r2SCAN+rVV10 predicts that the reaction Ru(C6H6)(chd·H)* + H2 → Ru(chd·H)(H2)* + C6H6 (with the co-reactant's H-H bond parted) on amorphous Si3N4 with 4.3 NH2 and 4.3 NH per nm², carrying the product of N-H* + Ru(C6H6)(chd) → N-Ru(C6H6)(chd·H)* (surface cell area 1.16 nm²) (remark: one patch of a glass that a learned potential made; the precursor's own reaction is doubtful; the slab has a lower form) has a Ru–H separation at the saddle point for the bond that forms of 2.44 Å, a shorter of the two scissile ruthenium–carbon bond distances at the transition state of 2.15 Å, a ruthenium–carbon distance in the transition state for the longer of the two such bonds broken in the reaction of 2.20 Å, a minimum possible magnitude of the transition state's imaginary frequency of 285 cm-1 and a ZPE(TS) − ZPE(separated reactants) of 0.11 eV.